Computed values

With rMS-RPBEl, we obtain for Pb2FeTaO6 [P4/mmm] (remark: not the ground state) a heat of formation of -1.57 eV per atom.
Calculations on C4HfSiV2 [P3m1] with PET-OMAD-S (machine-learned potential) yield a heat of formation of -0.01 eV per atom.
Calculations on Fe2InS2 [I4/mmm] with PBEsol yield a heat of formation of -0.45 eV per atom.
Calculations on Zn5CdGeO8 [Immm] with PBEsol yield a heat of formation of -1.41 eV per atom.